Calculated properties

formula; symmetry; system; functional; remark; density of states within about 0.4 eV of the Fermi energy [states/eV per atom]
Cu2CaO3; Pmmn, #59; Ni replacing Ca, 1 in every 8 substituted; PBEsol; doubtful: the cells may be in different spin or electronic states, so their differences needn't come from the stated change; 0.306
FeB-type TiSi; Pnma; -; HISS; -; 0.231